Simulation summary

## bare (111)-oriented aluminum surface, O atom (bonded to C and Al, and to Al of the surface) of intact adsorbed AlMe2(OiPr), coverage 0.91 per nm²
r²SCAN ΔSCF on r²SCAN+rVV10 geometries results
remark: not checked against measurements
core-level O 1s binding-energy shift (relative to O bonded to C and Al in gaseous AlMe2(OiPr), after adding the adsorbate-free surface's work function): -0.53 eV
initial-state part of the O 1s shift (relative to O bonded to C and Al in gaseous AlMe2(OiPr), after adding the adsorbate-free surface's work function): 1.81 eV
final-state (screening) part of the O 1s shift (relative to O bonded to C and Al in gaseous AlMe2(OiPr), after adding the adsorbate-free surface's work function): -2.34 eV

## cubic BAs, Zn atom occupying a B lattice site, in its lowest form at each charge
DD-r²SCAN results
remark: not checked against measurements
transition level above valence band (0/-1): 0.08 eV
pressure coefficient of the transition level's height above the valence band (0/-1): -1 meV/GPa
pressure coefficient of the transition level's depth below the conduction band (0/-1): -6 meV/GPa

## amorphous In-Ga-Zn-O (In:Ga:Zn = 1:3:2), O atom (bonded to 1 In, 1 Ga and 1 Zn; to 1 In, 2 Ga and 1 Zn without the defect; 1.39 Å from the defect) at an O vacancy (charge +2; the missing O was bonded to 1 In, 2 Ga and 1 Zn; nearest metals In at 2.0 Å, Ga at 2.3 Å, Zn at 2.4 Å, Ga at 2.4 Å and In at 2.7 Å)
HSE06 on r²SCAN geometries results
remark: such values missed their lab check; a learned potential made the glass; includes a lasting rearrangement of the glass
quadrupole coupling C_Q of ¹⁷O: 4.85 MHz

## hexagonal La2O3 (space group P-3m1), Si on La's site next to Sr on La's site, charge +1, spin 1/2, about C1 symmetry, nucleus: La with 7 O at 2.34 to 2.77 Å, 2.77 Å from the atom with the most spin
hybrid DFT (HSE06) results
remark: a lower, rearranged state exists; the isotropic part lacks core polarization
isotropic ¹³⁹La hyperfine coupling a: -13.1 MHz
axial ¹³⁹La hyperfine coupling b (A∥ = a + 2b): -0.93 MHz

## Al3Hf (space group I4/mmm), 0.2 at.% excess Hf, D022 structure
RPBE + dilute-defect thermodynamics results
remark: the same calculation in r2SCAN missed its lab check on diffusion in compounds
effective activation energy at 300 °C of diffusion by the Al vacancy, formation plus migration (along c): 2.79 eV
effective activation energy at 300 °C of diffusion by the Al antisite-vacancy pair, formation plus migration (along c): 9.47 eV
effective activation energy at 300 °C of diffusion by the Hf antisite-vacancy pair, formation plus migration (along c): 3.01 eV
effective activation energy at 300 °C of diffusion by the Al interstitial, formation plus migration (along c): 2.50 eV

## As dangling bond with one As, one Ga and one In back-bond near the Al2O3/As-terminated In0.5Ga0.5As(001) interface, 1.4 Å into the In0.5Ga0.5As from interface 2, the lower As-terminated (001) face of In0.5Ga0.5As against Al2O3, total charge 0, reaction: among the atoms of As• + H2S, a step that forms As-S
DFT (r2SCAN) results
remark: one path at one site in one model; a more direct path may be much lower; the start was held apart, and is no minimum; a doubtful saddle; no saddle lies above both ends; not checked against measurements
forward barrier: 0.00 eV

## aminated m-HfO2(001) surface with bridging NH2 and bridging OH coverages of 3.8 and 3.8 nm⁻², respectively, O atom (bonded to C) of intact adsorbed CO2, coverage 0.95 per nm²
r²SCAN ΔSCF on r²SCAN+rVV10 geometries results
remark: not checked against measurements; the surface is metastable, as it has a lower form; at best metastable, as a reacted form is lower
core-level O 1s binding-energy shift (relative to O bonded to C in gaseous CO2): -5.76 eV
initial-state part of the O 1s shift (relative to O bonded to C in gaseous CO2): -3.47 eV
final-state (screening) part of the O 1s shift (relative to O bonded to C in gaseous CO2): -2.29 eV

## reactant complex of the gas-phase ligand exchange Sb(N(CH3)2)3 + BH3 → SbH(N(CH3)2)2 + BH2N(CH3)2, singlet
PW6B95-D3(BJ)//ωB97X-D3(BJ) results
remark: not checked against measurements
enthalpy at 298 K relative to the separated reactants: -161.0 kJ/mol

## a-GaZnO (Ga:Zn = 1:1), O atom (bonded to 2 Ga and 1 Zn; 2.92 Å from the defect) at an O vacancy (charge +2; the missing O was bonded to 2 Ga and 1 Zn; nearest metals Ga at 2.0 Å, Ga at 2.4 Å, Zn at 2.7 Å, Ga at 3.5 Å and Ga at 3.7 Å)
HSE06 on r²SCAN geometries results
remark: such values missed their lab check; a learned potential made the glass
quadrupole coupling C_Q of ¹⁷O: 5.00 MHz

## near-interface hydrogen interstitial in a-Al2O3/ML-MoS2, 0.1 Å into the monolayer MoS2 from interface 2, bonded to 1 O at charge +1, bonded to 1 Al at charge -1, Fermi level at the VBM of monolayer MoS2, against H2 molecules
r²SCAN+rVV10 results
remark: one site in one model; includes a wider rearrangement of the stack; its depth differs with its charge; not checked against measurements
formation energy (charge +1): -3.32 eV

## NH3-assisted hydrolysis of the Si–H bond of the silicon cluster model SiH2(SiH3)-H in aqueous solution, 3 further explicit waters, etchant at 1 mol/L, associative path
PBE0-D3(BJ)/SMD//B3LYP-D4 results
remark: this method missed its lab check; the change with temperature is unreliable
log10 of the Eyring rate per bond in s⁻¹ (80 °C, 1 mol/L of etchant): -0.3

## N diffusion along the coincidence interface of Rh(111) with N-terminated TiN(111), matched at 16:13 surface cells, rotated by 13.9°, TiN strained by -0.4% and -0.4%
DFT (PBEsol) results
remark: the same calculation in r2SCAN missed its lab check; an idealized interface
migration barrier of the interstitial N (along [-101]): 1.20 eV
migration barrier of the interstitial N (along [1-21]): 1.20 eV

## In diffusion along the (11-21)[1-100] symmetric tilt grain boundary in hcp Ru
DFT (PBEsol) results
remark: the same calculation in r2SCAN missed its lab check
energy of the substitutional In above the most stable state of In there: 0.00 eV
energy of the pair of substitutional In and a vacancy on Ru sites above the most stable state of In there: 1.47 eV

## otherwise clean Si(001)-(2×1), reaction Br* + H* → HBr(g) (recombinative desorption) at facing atoms of two dimer rows (Si-Br and Ge-H), 2.36 nm² cell
rev-vdW-DF2//r²SCAN+rVV10 results
remark: not checked against measurements; a state with two lone dangling bonds may have a lower, spin-polarized form
reaction energy (to the separated products): 1.87 eV

## AlH(CH3)Cl* → Al(CH3)Cl* + H* on η2-CuAl(001) (Al/Cu-terminated, axis convention b < c < a)
optB88-vdW//rev-vdW-DF2 results
remark: the same calculation in rev-vdW-DF2 missed its lab check
activation barrier from the adsorbed reactant: 0.76 eV
energy of the transition state relative to the gas-phase reactant: -1.34 eV

## 5-layer MoSe2 (stacking AbA, CaC, AbA, BcB, CaC), sites lettered from the bottom, anions in capitals
HSE06 on r²SCAN+rVV10 geometries results
remark: not checked against measurements
conduction band minimum relative to the vacuum above (at 0.56 of the way from Γ to K): -4.010 eV
share of the conduction band minimum on layer 1 from the bottom: 13 %
share of the conduction band minimum on layer 2 from the bottom: 40 %
share of the conduction band minimum on layer 3 from the bottom: 31 %
share of the conduction band minimum on layer 4 from the bottom: 13 %
share of the conduction band minimum on layer 5 from the bottom: 3 %

## amorphous Ga-Zn oxide (Ga:Zn = 5:1), O atom (bonded to 3 Ga; 2.49 Å from the defect) at an O vacancy holding one H (charge +1; as H on metal; the missing O was bonded to 3 Ga; nearest metals Ga at 1.6 Å, Ga at 2.0 Å, Ga at 3.0 Å, Ga at 3.1 Å and Zn at 3.3 Å)
HSE06 on r²SCAN geometries results
remark: such values missed their lab check; a learned potential made the glass; includes a lasting rearrangement of the glass
quadrupole coupling C_Q of ¹⁷O: 5.62 MHz

## α-cristobalite SiO2(101) with 4.9 single silanols per nm², band of the Si-O stretch of OH bonded to Hf and Si (one mode per cell) at the reacting site after the step O-HfI3* + H2S → O-HfI2(SH)* + HI (earlier: HfI4 binds at O-H and loses I as HI), 1.6 nm² cell
DFT (PBEsol) results
remark: such values missed their lab check in r2SCAN+rVV10; the product may have lower forms
harmonic wavenumber: 794 cm-1

## decomposition of adsorbed SiBr(CH3)3 to adsorbed SiBr(CH3)2 and adsorbed CH3 on the W(110) surface
r²SCAN+rVV10//rev-vdW-DF2 results
remark: not checked against measurements
reaction energy (each species adsorbed separately): 0.87 eV

## OsAl (space group Pm-3m), cobalt impurity atoms dissolved, rich limits set by the pure elements or spontaneous vacancies, ignoring other compounds
PBEsol on r²SCAN geometries results
remark: the same calculation in r2SCAN missed its lab check; this route is in doubt
equilibrium activation energy of diffusion by Os vacancies, from its most stable site (Os-rich): 4.27 eV
equilibrium activation energy of diffusion by Al vacancies, from its most stable site (Os-rich): 7.23 eV
equilibrium activation energy of diffusion by Os vacancies, from its most stable site (Al-rich): 3.56 eV
equilibrium activation energy of diffusion by Al vacancies, from its most stable site (Al-rich): 9.35 eV

## aqueous cleavage of the Si-O bond of Si(OSi(OH)3)(OH)2-OSi(OH)3 (a cluster model of SiO2) by water (helped by H3PO4), 3 further explicit waters, etchant at 1 mol/L, an alternative to the lowest path found, associative path
ωB97M-V/SMD//B3LYP-D4 results
remark: this method missed its lab check
Gibbs energy barrier at 25 °C (largest rise from the reactants or any minimum reached first): 81.6 kJ/mol

## amorphous-phase SrTiO3, reaction Sr-O + NH3 → Sr-NH2 + H-O of one molecule with one Sr-O bond, at one 2.61 Å bond picked for a low product, with the attacked Sr bonded to 8 O, and the leaving O to 1 Ti and 3 Sr at angles of 87°, 104° and 159° to the bond
transition-state theory on r²SCAN+rVV10 results
remark: not checked against measurements; a learned potential made the glass; other bonds change too; the attacked bond doesn't fully break; no tunnelling or back reaction
log10 of the prefactor in s⁻¹ (including the zero-point term, 25 °C): 15.2
log10 of the prefactor in s⁻¹ (including the zero-point term, 400 °C): 14.0
log10 of the prefactor in s⁻¹ (including the zero-point term, 900 °C): 13.7

## DEZ on clean NiO(100), coverage 0.73 per nm², intact
r²SCAN+rVV10 results
remark: no Hubbard U
deformation energy of the surface: 0.14 eV
deformation energy of the adsorbate: 0.38 eV
interaction energy of the deformed adsorbate and surface: -1.89 eV
nonlocal dispersion term of the adsorption energy: -0.55 eV

## TaCl5(a) → TaCl4(a) + Cl(a) on Si-terminated TaSi2(10-12) predosed to a coverage of 17.7 Ta atoms/nm², 1.53 nm² cell
r²SCAN+rVV10//rev-vdW-DF2 results
remark: the same calculation in rev-vdW-DF2 missed its lab check on clean surfaces' barriers; the layer has a lower arrangement that the search missed; the surface itself rearranges
energy of the transition state relative to the gas-phase reactant: -6.74 eV
energy of the transition state less that on the clean surface, both relative to the gas: -5.16 eV

## layered hexagonal (held flat) AlN with Li on 2.08% of the cation sites and Hf on 4.17% of the cation sites, stress-free, one quasi-random Al45Hf2LiN48 cell
DFT (LDA) results
remark: not checked against measurements
energy relative to the wurtzite phase: 138.6 meV per formula unit

## EtOH adsorbed on GaN(10-10), with one F on each top Ga and one H on each top N, coverage 1.01 per nm², intact
r²SCAN+rVV10 results
remark: not checked against measurements
adsorption energy (negative if bound): -0.92 eV

## bare Ta(110), surface Ta atom (bonded to 10 Ta, and to O of the adsorbate; level with the adsorbate-free surface's top heavy atom; one of 2 alike) beside intact adsorbed acetic acid, coverage 0.81 per nm²
PBEsol ΔSCF on r²SCAN+rVV10 geometries results
remark: at best metastable, as a reacted form is lower
core-level Ta 4f7/2 binding energy (from the Fermi level, calibrated to one measured line): 22.21 eV
core-level Ta 4f7/2 binding-energy shift (relative to the substrate's own line): 0.64 eV

## carbon (space group Fd-3m), Sn–vacancy defect pair (Sn_C–v_C), charge 0, spin 1, about D3d symmetry, nucleus: C with 4 C at 1.54 to 1.55 Å, 2.41 Å from the atom with the most spin, mean of 6 alike
PBEsol on HSE06 geometries results
isotropic ¹³C hyperfine coupling a: 5.74 MHz
axial ¹³C hyperfine coupling b (A∥ = a + 2b): 1.19 MHz
net spin on the atom (in its Voronoi cell): 0.017 electrons

## amorphous In-Ga-Zn-O (In:Ga:Zn = 3:1:1), O atom (bonded to 2 In and 2 Zn; 3.19 Å from the defect) at interstitial H (charge -1; as H on metal; nearest metals Zn at 1.6 Å, Ga at 1.8 Å, In at 3.1 Å, In at 3.3 Å and In at 3.3 Å)
LAK on r²SCAN geometries results
remark: such values missed their lab check; a learned potential made the glass; usually not the lowest form at this charge; the sign means little, as η is near 1
quadrupole coupling C_Q of ¹⁷O: 2.94 MHz

## additional O atom in a-Ni55W45, mean over cells, no tunneling
RPBE + harmonic transition-state theory on rescaled r²SCAN geometries and vibrations results
remark: not checked against measurements; the glass itself settled at a site, which makes this unsure; a cell of the glass isn't fully settled; the settled glass's own saddles weren't calculated, which makes the barrier unsure; a most stable site has a host atom moved to another place, and a lower one may have been missed; for H in metallic glasses such barriers are mostly above the measured ones; a learned potential made the glass; may be off by several orders of magnitude
log10 of the diffusivity in m²/s (25 °C): -37.8
log10 of the diffusivity in m²/s (100 °C): -31.6
log10 of the diffusivity in m²/s (400 °C): -20.6

## O vacancy near the interface of monoclinic HfO2 with its (001) face on amorphous SiO2, 6.2 Å into the amorphous SiO2 from interface 1
HISS results
remark: one site in one model; one charge is only metastable; includes a wider rearrangement of the stack; the same calculation in HSE06 missed its lab check
transition level above valence band of monoclinic HfO2 (+2/+1): 6.97 eV

## a (001) superlattice of anatase TiO2 and SnO2, 2 and 1 cation planes in turn, stress-free, space group I41/amd, the ideal anatase cell's axes a ≤ b
PBEsol on r²SCAN+rVV10 geometries results
remark: not checked against measurements
mean Born effective charge of O along a: -2.81 e
mean Born effective charge of O along b: -2.81 e
mean Born effective charge of O along c: -2.55 e